SrCaTeO5 (Cm)
functional: GGA-PBEsol
remark: without LO-TO splitting
ω_max(Γ): 729 1/cm

PbHgTe₂ (Amm2)
functional: vdW-DF2
remark: doubtful: it includes the strain energy of another functional's geometry
enthalpy of formation: -0.01 eV atom⁻¹

AgCuSnTe₃ (P2₁/m), +1.6% [100] uniaxial strain, lateral dimensions fixed
functional: HSE06 hybrid DFT
calculated bandgap: 0.00 eV

TiZrCN (R3m), -1.6% uniaxial strain along [1-100]
functional: HSE06 hybrid DFT
electronic density of states near the Fermi level (within about 0.2 eV): 0.241 states/eV per atom
Fermi-surface average of v_F: 8.165 10⁵ m/s

Pd2NiIn (P4/mmm)
functional: MACE-MPA-0 (machine-learned potential)
enthalpy of formation: -0.30 eV atom⁻¹

arsenopyrite-type iridium dinitride, (100)-plane biaxial strain: -0.75%
functional: HSE06 hybrid DFT
calculated bandgap: 1.10 eV

Pt₃ZrTeSe₇ (P3m1), +1.5% uniaxial deformation along [112̄0]
functional: r2SCAN+D3(BJ)
V/N: 22.8 Å3/atom

Hf2Ti2Hg2AlGa (Pmm2)
functional: r2SCAN meta-GGA
calculated density: 10.84 g/cc
mean nearest-neighbour distance: 2.846 angstrom
cell parameter a: 2.972 angstrom
b-axis lattice constant: 11.81 angstrom
unit cell dimension c: 8.297 angstrom
mean Hg-site bond distance (CN = 12): 3.019 angstrom

Na₅CoSeO₂ (P4/mmm)
functional: GGA-PBEsol
bulk modulus B_0: 37 GPa

10H-zinc monosulfide (P6₃mc), shear strain of +0.75% between the [112̄0] and [11̄00] directions
functional: r2SCAN meta-GGA
mean nearest-neighbour distance: 2.331 angstrom
minimum first-shell distance around S: 2.331 angstrom
maximum first-shell bond length around sulfur: 2.338 angstrom

AlVSe₄ (P2/m), with the lattice vectors of AlTaSe₄
functional: rev-vdW-DF2
electronic density of states near the Fermi level (within about 0.2 eV): 0.543 states/eV per atom
spin polarization near E_F: 45.69 %
largest local spin magnetic moment μ_spin: 0.595 Bohr magnetons

Zr5BSn3 (P63/mcm), +1% uniaxial strain along [1-100], other dimensions held
functional: r2SCAN meta-GGA
electronic density of states near the Fermi level (within about 0.4 eV): 0.554 states/eV per atom
strain energy per atom: 1.383 meV per atom
tension-positive uniaxial stress: 2.256 GPa

Sr₂CaBN₃ (P4/mmm)
functional: GGA-PBEsol
remark: doubtful
hole effective mass (harmonic mean over directions): 0.621 m₀

Au₄Cu₃ (I4/mmm)
functional: GGA-PBEsol
bulk modulus B_0: 170 GPa

Ca₅MgTe₅S (Cm), (100)-plane biaxial strain: -1.5%
functional: PET-MAD-S 1.6+D3(BJ) (machine-learned potential)
V/N: 28.7 Å3/atom

SrSnHf₂O₆ (R3)
functional: LDA+U
hole effective mass (harmonic mean over directions): 1.196 m₀

LaGdBiO₂ (P4/mmm)
functional: MACE-MPA-0 (machine-learned potential)
V/N: 22.5 Å3/atom

C₄H₄N₂O₃ (P1̄), under an applied pressure of 6 GPa
functional: r2SCAN+D3(BJ)
electron effective mass: 1.59 m₀

Ti₈Co₇Ir (I4/mmm), under an applied pressure of 4 GPa
functional: MACE-MPA-0 (machine-learned potential)
V/N: 13.2 Å3/atom

ZrSnMoO₆ (Cm)
functional: GGA-PBEsol
enthalpy of formation: -2.28 eV atom⁻¹

Zr₃Se (Cmcm)
functional: MACE-MPA-0 (machine-learned potential)
lowest ω_opt(Γ) (< 0 if imaginary): 65.08 1/cm

Y4Rh3Pt (P4/mmm)
functional: GGA-PBEsol
cell parameter a: 4.796 angstrom
unit cell dimension c: 6.827 angstrom
calculated density: 9.087 g/cc
mean nearest-neighbour distance: 2.940 angstrom

PtAlIn (P4/nmm), +2.25% uniaxial deformation along [100]
functional: DFT-LDA
calculated bandgap: 0.00 eV

tricalcium divanadate (C2/m)
functional: HSE06 hybrid DFT
calculated bandgap: 5.07 eV
observed: Ca3V2O8 (R3c): optical gap 3.5 eV (fundamental absorption boundary, optical absorption)

Y₆AsP₄Bi (C2/m), +0.8% uniaxial deformation along [001]
functional: r2SCAN meta-GGA
cell parameter a: 7.116 angstrom
b-axis lattice constant: 12.33 angstrom
unit cell dimension c: 7.176 angstrom
calculated density: 5.280 g/cc
mean nearest-neighbour distance: 2.832 angstrom
minimum first-shell distance around Y: 2.794 angstrom

PbCuPt₂O₆ (Cmmm)
functional: MACE-MPA-0 (machine-learned potential)
lowest ω_opt(Γ) (< 0 if imaginary): 68.65 1/cm

BaNbSb₂ (R3̄m)
functional: PET-OMAD-S (machine-learned potential)
lowest ω_opt(Γ) (< 0 if imaginary): 72.12 1/cm

Au₄MnSe₄ (I4̄2m), with the lattice vectors of Au₄MnTe₄
functional: GGA-PBEsol
electronic density of states near the Fermi level (within about 0.2 eV): 0.488 states/eV per atom
spin polarization near E_F: 42.94 %
largest local spin magnetic moment μ_spin: 3.803 Bohr magnetons

Cu₂Al₃ (P3̄m1), (101̄0)-plane biaxial strain: +1.6%
functional: r2SCAN+D3(BJ)
electronic density of states near the Fermi level (within about 0.2 eV): 0.232 states/eV per atom

PtFe2Ni5 (Cmmm)
functional: r2SCAN meta-GGA
total magnetic moment per atom: 1.26 μB/atom

Sc3Li4 (I4/mmm)
functional: r2SCAN meta-GGA
elastic stiffness constant C33: 37.64 GPa
elastic stiffness constant C44: 22.40 GPa
ν_VRH: 0.251
polycrystalline longitudinal sound velocity: 5.350 km s⁻¹
polycrystalline shear wave velocity: 3.085 km s⁻¹
Debye temperature from elastic wave velocities: 366.9 K

Mg₄Sn₂S₃Se₃ (Cm)
functional: MACE-MPA-0 (machine-learned potential)
remark: without LO-TO splitting
ω_max(Γ): 289 1/cm